Simulation summary

## C1 W1 in #187, self-supporting film (orientation (0001), thickness 2.98 nm), 21 atomic layers, symmetric W termination
r²SCAN results
g(EF), electronic density of states per atom at the Fermi level: 0.158 states/(eV atom)

## Ni1 Si1 in #62, self-supporting film (orientation (100), thickness 0.51 nm), atomic layers: 8, termination: Si on Ni (both surfaces), as-cut outer layer spacing: 0.87 Å
PBEsol on rescaled r²SCAN geometries results
g(EF), electronic density of states per atom at the Fermi level: 0.664 states/(eV atom)

## N1 Ta1 in #187, random distribution of H on the N sublattice, c = 11.8/100 per lattice site, or 24% relative to N sites only
GGA-PBEsol results
remark: many defects may have changed form on relaxing; not fully relaxed
g(EF), electronic density of states per atom at the Fermi level: 0.28 states/(eV atom)

## N1 W2 in #141, random distribution of Cl on the N sublattice, c = 12.0/100 per lattice site, or 36% relative to N sites only
r²SCAN on PBEsol geometries results
remark: the lattice partly rebuilt itself on relaxing; a cell changed shape, which a film might not allow; not fully relaxed
g(EF), electronic density of states per atom at the Fermi level: 0.44 states/(eV atom)

## Rh in #225, random distribution of interstitial hydrogen, defect-to-lattice-site ratio 12.0:100
r²SCAN on PBEsol geometries results
g(EF), electronic density of states per atom at the Fermi level: 1.1 states/(eV atom)

## Al3 V1 in #139, antisite mixing between the sublattices, D0₂₂ structure, long-range order parameter S = 0.00, with 1 for perfect order and 0 for a random alloy
r²SCAN on PBEsol geometries results
remark: run without spin, though such a defect may be magnetic; a cell changed shape, which a film might not allow
g(EF), electronic density of states per atom at the Fermi level: 0.54 states/(eV atom)
ΔE per atom with respect to the ideal crystal: 0.217 eV per atom

## Al3Hf in I4/mmm, randomly placed Hf atoms on Al sites, D022 structure, 6.2 per 100 lattice sites, or 8% of the Al sites
r²SCAN on PBEsol geometries results
g(EF), electronic density of states per atom at the Fermi level: 0.40 states/(eV atom)

## Al1 Rh1 in #221, random distribution of Cu on the Al sublattice, c = 11.8/100 per lattice site, or 24% relative to Al sites only
LDA on PBEsol geometries results
g(EF), electronic density of states per atom at the Fermi level: 0.33 states/(eV atom)

## Pt in #225, self-supporting film (orientation (111), thickness 0.9 nm), number of atomic layers N = 4
RPBE on rescaled PBEsol geometries results
g(EF), electronic density of states per atom at the Fermi level: 2.48 states/(eV atom)

## WSi2 in I4/mmm, randomly placed B atoms on Si sites, 5.8 per 100 lattice sites, or 9% of the Si sites
LDA on PBEsol geometries results
g(EF), electronic density of states per atom at the Fermi level: 0.27 states/(eV atom)

## N1 Zr1 in #225, vacancies created by randomly removing Zr atoms, c = 2.9/100 per lattice site, or 6% relative to Zr sites only
LDA on PBEsol geometries results
g(EF), electronic density of states per atom at the Fermi level: 0.31 states/(eV atom)

## Si2 V1 in #180, unsupported nanowire of diameter 0.65 nm with its axis along [2-1-10], made, 12 atoms/cell, cell formula V₄Si₈
RPBE on rescaled r²SCAN geometries results
remark: partly reconstructed from the ideal cut; functionals differ widely on its moments
g(EF), electronic density of states per atom at the Fermi level: 0.667 states/(eV atom)

## Al1 Ru1 in #221, random distribution of interstitial carbon, defect-to-lattice-site ratio 6.1:100
r²SCAN on PBEsol geometries results
g(EF), electronic density of states per atom at the Fermi level: 0.50 states/(eV atom)

## Mo in #229, self-supporting film (orientation (100), thickness 0.16 nm), 1-atom-thick layer
RPBE on rescaled r²SCAN geometries results
remark: the relaxation wasn't fully converged
g(EF), electronic density of states per atom at the Fermi level: 2.07 states/(eV atom)

## TiSi2 in Cmcm, randomly placed interstitial O atoms, 3.0 per 100 lattice sites
GGA-PBEsol results
g(EF), electronic density of states per atom at the Fermi level: 0.31 states/(eV atom)

## CuAl in C2/m, antisite disorder, long-range order parameter 0.76, where 1 is ordered and 0 random
LDA on PBEsol geometries results
g(EF), electronic density of states per atom at the Fermi level: 0.22 states/(eV atom)
ΔE per atom with respect to the ideal crystal: 0.077 eV per atom